Calculated properties

We ran optPBE-vdW on La2Pt2Zn [C2/m] and found that its density of states within about 0.4 eV of the Fermi level is 0.755 states/eV per atom.
When NiTaO4 [I-4m2] is calculated with GGA-PBEsol, the density of states within about 0.4 eV of the Fermi level is 0.281 states/eV per atom and the highest zone-centre vibration of the computed cell is 884.3 cm⁻¹.
We ran TPSS on Pt2Fe5Pd [I4/mmm] and found that its density of states within about 0.4 eV of the Fermi level is 0.908 states/eV per atom, its spin polarisation near the Fermi level is -58.17 % and its largest spin moment on one atom is 2.839 μB.
When HfTiN2 [R-3m] is calculated with rev-vdW-DF2, the density of states within about 0.4 eV of the Fermi level is 0.392 states/eV per atom.